DFT results

With DFT-HSE06, we obtain for an O vacancy–N complex near the amorphous Al2O3/bixbyite In2O3(001) interface (located in bixbyite-type In2O3 at a distance of 2.4 Å from interface 1) (remark: one site in one model; the passivant doesn't stay bonded at the defect; the defect moves or rebonds away from this site; includes a wider rearrangement of the stack; an unsure charge correction; this method missed its lab check) a +5/+4 thermodynamic transition level with respect to the VBM of bixbyite In2O3 of 0.99 eV.